Calculated properties

| crystal | space group | observed | method | speed of sound (shear waves, polycrystal) [km s⁻¹] | θD from elastic constants [K] |
|---|---|---|---|---|---|
| TaMo | Cmmm | - | r2SCAN | 2.331 | 305.6 |
| Si | C2/m | Si (Fd-3m): transverse speed of sound = 5.32 km/s (298 K, quasi-isotropic), Debye temperature = 636 K (calorimetric, near 0 K, from T^3 law) | PBE | 4.955 | 589.1 |
| NbW | Cmmm, no. 65 | - | r2SCAN | 2.299 | 301.2 |
| HfZrO4 | Cmmm | - | PBEsol | 3.670 | 524.6 |
| SnGe | P63mc | - | WC | 2.403 | 258.2 |
| CoPtSi | F-43m, no. 216 | - | PBEsol | 2.616 | 367.3 |
| hcp strontium | P6₃/mmc, no. 194 | Sr (Fm-3m): transverse speed of sound = 1520 m/s, or 1.52 km/s, Debye temperature = 147 K (0 K, calorimetric) | r2SCAN | 1.611 | 138.7 |
| Cd₂SeTe | P-4m2, no. 115 | - | PBEsol | 1.588 | 169.2 |
| TaSi | Cmmm | - | r2SCAN | 2.971 | 394.5 |
| GeSi₉ | I-4, no. 82 | - | PBE | 4.852 | 581.4 |
| HfN₃Zr₂ | P2/m, no. 10 | - | MACE-MPA-0 (machine-learned potential) | 3.713 | 537.8 |
| Sr₃TeO₆ (tristrontium tellurate) | R-3, no. 148 | - | PBEsol | 2.776 | 376.5 |
| CsF | F-43m | CsF (Fm-3m): Debye temperature = 245 K (from measurements near half the Debye temperature) | r2SCAN | 0.735 | 75.78 |
| Al₂As₃In | Cmc2₁, no. 36 | - | PBE | 2.795 | 315.2 |
| Pb2TiSiO6 | Fm-3m | - | PBEsol | 3.531 | 525.5 |
| Ag₄O₄PbSr | C2, no. 5 | - | PBE | 1.262 | 158.1 |